Simulation summary

At the r2SCAN+rVV10 level, initially bare amorphous InGaZnO4, after adsorbing 15.5 H per nm² (1.16 nm² cell) (remark: a rebuilt layer, which a real surface needn't reach; electrons probably enter the slab's conduction band, so it's sensitive to the cell and method; from a provisional projection; one patch of a glass that a learned potential made) shows an ICOHP_avg,before of retained Zn–O back bonds for surface Zn that ends up bonded to 1 added H of -2.06 eV and a bond-averaged ICOHP for intact back bonds from surface Zn with 1 added H to neighboring O, after modification of -1.61 eV.
According to r2SCAN+rVV10, initially clean rutile TiO2(110) with 0.9 O atoms per nm² each replaced by 2 F atoms (lateral cell area of 1.15 nm²) (remark: a rebuilt layer, which a real surface needn't reach; from a provisional projection; sensitive to the slab's thickness) has an ICOHP_avg,before of retained Ti–O back bonds for surface Ti that ends up bonded to 1 added F of -3.94 eV and a bond-averaged ICOHP for intact back bonds from surface Ti with 1 added F to neighboring O, after modification of -4.28 eV.
At the r2SCAN+rVV10 level, F-exchanged α-cristobalite SiO2(101) (initially 4.9 single silanols per nm², 0.6 OH per nm² replaced by F) (lateral cell area of 1.63 nm²) (remark: from a provisional projection) shows an ICOHP_avg,before of retained Si–O back bonds for surface Si that ends up bonded to 1 added F of -9.00 eV and a bond-averaged ICOHP for intact back bonds from surface Si with 1 added F to neighboring O, after modification of -9.18 eV.
At the r2SCAN+rVV10 level, OH-covered m-HfO2(001) with 7.6 nm⁻² bridge-bonded OH, after one-for-one Cl-for-OH exchange of 3.8 OH nm⁻² (lateral cell area of 1.05 nm²) (remark: from a provisional projection) shows an ICOHP_avg,before of retained Hf–O back bonds for surface Hf that ends up bonded to 1 added Cl of -5.16 eV and a bond-averaged ICOHP for intact back bonds from surface Hf with 1 added Cl to neighboring O, after modification of -4.98 eV.
According to r2SCAN+rVV10, a reconstruction of the clean β-phase Ga2O3 (010) face, after HCl adsorption (15.3 molecules nm⁻²) (lateral cell area of 1.37 nm²) (remark: a rebuilt layer, which a real surface needn't reach; from a provisional projection) has an ICOHP_avg,before of retained Ga–O back bonds for surface Ga that ends up bonded to 1 added Cl of -5.10 eV and a bond-averaged ICOHP for intact back bonds from surface Ga with 1 added Cl to neighboring O, after modification of -4.71 eV.
According to r2SCAN+rVV10, hydroxylated rutile SnO2(110), with 4.7 terminal OH and 4.7 bridging OH per nm², after adsorbing 4.7 HF per nm² (lateral cell area of 1.29 nm²) (remark: from a provisional projection; sensitive to the slab's thickness) has an ICOHP_avg,before of retained Sn–O back bonds for surface Sn that ends up bonded to 1 added F of -4.54 eV and a bond-averaged ICOHP for intact back bonds from surface Sn with 1 added F to neighboring O, after modification of -4.64 eV.
According to r2SCAN+rVV10, hydroxylated wurtzite ZnO(0001), with 5.6 bridging OH per nm², after replacing 1.8 OH per nm² by Br (1.08 nm² cell) (remark: a rebuilt layer, which a real surface needn't reach; from a provisional projection; the polar slab has an unscreened field) has an ICOHP_avg,before of retained Zn–O back bonds for surface Zn that ends up bonded to 1 added Br of -1.82 eV and a bond-averaged ICOHP for intact back bonds from surface Zn with 1 added Br to neighboring O, after modification of -1.94 eV.
According to r2SCAN+rVV10, initially bare bixbyite In2O3(111), after replacing 1.7 O per nm² by 2 Cl each (1.78 nm² cell) (remark: from a provisional projection) has an ICOHP_avg,before of retained In–O back bonds for surface In that ends up bonded to 1 added Cl of -3.48 eV and a bond-averaged ICOHP for intact back bonds from surface In with 1 added Cl to neighboring O, after modification of -3.52 eV.